- Pbca HfO2(010) on P-4m2 Si3Ge(112) [diamond structure (110)]: r2SCAN+rVV10 with HSE06 band edges valence band discontinuity ΔE$_v$ (positive if higher in HfO$_2$) -4.70 eV, conduction band discontinuity ΔE$_c$ (positive if higher in HfO$_2$) 0.480 eV
- hexagonal GaN(11$\bar{2}$0)/cubic GaP(100) heterostructure: r2SCAN+rVV10 with HSE06 band edges valence band discontinuity ΔE$_v$ (positive if higher in GaN) -0.881 eV, conduction band discontinuity ΔE$_c$ (positive if higher in GaN) 0.106 eV
- cubic BaS(100)/marcasite-type OsSb$_2$(110) heterostructure: r2SCAN+rVV10 with HSE06 band edges valence band discontinuity ΔE$_v$ (positive if higher in BaS) -0.734 eV, conduction band discontinuity ΔE$_c$ (positive if higher in BaS) 1.45 eV
- orthorhombic BiVO$_4$(010)/trigonal SiO$_2$(10$\bar{1}$0) heterostructure: r2SCAN+rVV10 with HSE06 band edges valence band discontinuity ΔE$_v$ (positive if higher in BiVO$_4$) 1.03 eV, conduction band discontinuity ΔE$_c$ (positive if higher in BiVO$_4$) -3.28 eV
- cubic CaSe(100)/cubic BaSnO$_3$(100) heterostructure, lattice match 2: r2SCAN+rVV10 with HSE06 band edges valence band discontinuity ΔE$_v$ (positive if higher in CaSe) 1.49 eV, conduction band discontinuity ΔE$_c$ (positive if higher in CaSe) 1.76 eV
- P42/mnm ZnF2(101) on C2/c Nb2O5(100): r2SCAN+rVV10 with HSE06 band edges valence band discontinuity ΔE$_v$ (positive if higher in ZnF$_2$) -0.998 eV, conduction band discontinuity ΔE$_c$ (positive if higher in ZnF$_2$) 1.05 eV
- trigonal SrSb$_2$O$_6$(10$\bar{1}$1)/ferroelectric orthorhombic HfO$_2$(110) heterostructure: r2SCAN+rVV10 with HSE06 band edges valence band discontinuity ΔE$_v$ (positive if higher in SrSb$_2$O$_6$) -0.736 eV, conduction band discontinuity ΔE$_c$ (positive if higher in SrSb$_2$O$_6$) -1.92 eV
- P-3m1 MgCl2(0001) on P63/mmc WS2(0001), fit 2: r2SCAN+rVV10 with HSE06 band edges valence band discontinuity ΔE$_v$ (positive if higher in MgCl$_2$) -3.52 eV, conduction band discontinuity ΔE$_c$ (positive if higher in MgCl$_2$) 1.98 eV
- cubic LiCl(100)/cubic BeS(100) heterostructure, lattice match 2: r2SCAN+rVV10 with HSE06 band edges valence band discontinuity ΔE$_v$ (positive if higher in LiCl) -2.75 eV, conduction band discontinuity ΔE$_c$ (positive if higher in LiCl) 1.07 eV
- tetragonal CaMoO$_4$(001)/tetragonal Zr$_3$GeO$_8$(001) heterostructure: r2SCAN+rVV10 with HSE06 band edges valence band discontinuity ΔE$_v$ (positive if higher in CaMoO$_4$) -0.335 eV, conduction band discontinuity ΔE$_c$ (positive if higher in CaMoO$_4$) -1.23 eV
- monoclinic HfO$_2$(11$\bar{1}$)/cubic MgSe$_2$(100) heterostructure: r2SCAN+rVV10 with HSE06 band edges valence band discontinuity ΔE$_v$ (positive if higher in HfO$_2$) -2.64 eV, conduction band discontinuity ΔE$_c$ (positive if higher in HfO$_2$) 0.364 eV
- P63/mmc WSe2(0001) on P-3m1 Tm2O2S(0001), fit 2: r2SCAN+rVV10 with HSE06 band edges (remark: 4f levels left out) valence band discontinuity ΔE$_v$ (positive if higher in WSe$_2$) 0.779 eV, conduction band discontinuity ΔE$_c$ (positive if higher in WSe$_2$) -1.94 eV
- orthorhombic RuGa$_2$(001)/TiSi2-type RuAl$_2$(001) heterostructure: r2SCAN+rVV10 with HSE06 band edges valence band discontinuity ΔE$_v$ (positive if higher in RuGa$_2$) 0.0776 eV, conduction band discontinuity ΔE$_c$ (positive if higher in RuGa$_2$) 0.0731 eV
- cubic GaAs(100)/tetragonal Bi$_2$OS$_2$(001) heterostructure: r2SCAN+rVV10 with HSE06 band edges valence band discontinuity ΔE$_v$ (positive if higher in GaAs) 1.30 eV, conduction band discontinuity ΔE$_c$ (positive if higher in GaAs) 1.67 eV
- cubic Si(111)/orthorhombic Y$_3$TaO$_7$(110) heterostructure: r2SCAN+rVV10 with HSE06 band edges valence band discontinuity ΔE$_v$ (positive if higher in Si) 3.38 eV, conduction band discontinuity ΔE$_c$ (positive if higher in Si) -0.572 eV
- cubic BaF$_2$(111)/tetragonal ZrO$_2$(001) heterostructure, lattice match 3: r2SCAN+rVV10 with HSE06 band edges valence band discontinuity ΔE$_v$ (positive if higher in BaF$_2$) -2.58 eV, conduction band discontinuity ΔE$_c$ (positive if higher in BaF$_2$) 0.563 eV
- Fm-3m BaO(100) on Cmc21 SrBi2Ta2O9(100): r2SCAN+rVV10 with HSE06 band edges valence band discontinuity ΔE$_v$ (positive if higher in BaO) 1.03 eV, conduction band discontinuity ΔE$_c$ (positive if higher in BaO) 0.520 eV
- ferroelectric orthorhombic ZrO$_2$(100)/trigonal SrSb$_2$O$_6$(10$\bar{1}$2) heterostructure: r2SCAN+rVV10 with HSE06 band edges valence band discontinuity ΔE$_v$ (positive if higher in ZrO$_2$) -0.478 eV, conduction band discontinuity ΔE$_c$ (positive if higher in ZrO$_2$) 0.168 eV
- half-Heusler LiZnN(100)/rhombohedral SrZrN$_2$(10$\bar{1}$4) heterostructure: r2SCAN+rVV10 with HSE06 band edges valence band discontinuity ΔE$_v$ (positive if higher in LiZnN) 0.890 eV, conduction band discontinuity ΔE$_c$ (positive if higher in LiZnN) 1.64 eV
- cubic RbBr(110)/orthorhombic RbO(001) heterostructure: r2SCAN+rVV10 with HSE06 band edges valence band discontinuity ΔE$_v$ (positive if higher in RbBr) -4.27 eV, conduction band discontinuity ΔE$_c$ (positive if higher in RbBr) -2.40 eV
- hexagonal Li$_3$P(10$\bar{1}$0)/hexagonal SrCuAs(10$\bar{1}$2) heterostructure, lattice match 3: r2SCAN+rVV10 with HSE06 band edges valence band discontinuity ΔE$_v$ (positive if higher in Li$_3$P) -0.988 eV, conduction band discontinuity ΔE$_c$ (positive if higher in Li$_3$P) -0.228 eV
- SiO$_2$(100) [P4$_1$2$_1$2]/cubic HfO$_2$(110) heterostructure: r2SCAN+rVV10 with HSE06 band edges valence band discontinuity ΔE$_v$ (positive if higher in SiO$_2$) -0.518 eV, conduction band discontinuity ΔE$_c$ (positive if higher in SiO$_2$) 1.61 eV
- zinc-blende ZnTe(110)/cubic NbRuSb(110) heterostructure: r2SCAN+rVV10 with HSE06 band edges valence band discontinuity ΔE$_v$ (positive if higher in ZnTe) -0.825 eV, conduction band discontinuity ΔE$_c$ (positive if higher in ZnTe) 0.215 eV
- tetragonal BiOCl(001)/orthorhombic Sr$_2$Ta$_2$O$_7$(010) heterostructure: r2SCAN+rVV10 with HSE06 band edges valence band discontinuity ΔE$_v$ (positive if higher in BiOCl) -0.530 eV, conduction band discontinuity ΔE$_c$ (positive if higher in BiOCl) -1.52 eV